Computed values

formula, space group, system, method, remark, result
MgTa2O6, P42/mnm, "(101) surface, ending in O over half a plane of Mg and O, from the bulk band edges", r2SCAN, -, electron affinity 3.5 eV
BaNi2O8V2, R-3, "(01-12) surface, top layer O, then Ni, from the bulk band edges", HSE06, -, electron affinity 3.2 eV
ilmenite MgO3Sn, -, "(10-14) surface, top layer a half layer of O, then 2 O and MgSn", r2SCAN, -, height of occupied surface states above the valence-band maximum (VBM) 0.96 eV; mean in-plane tensile surface stress 1.8 N/m
CsGaSe3, P21/c, "Cl on Se's site, site 4e at 0.5 0.67 0.69, in the growth that favours it most", r2SCAN+rVV10 with HSE06 band edges, further charges may be stable, formation energy for E_F in the middle of the band gap 1.06 eV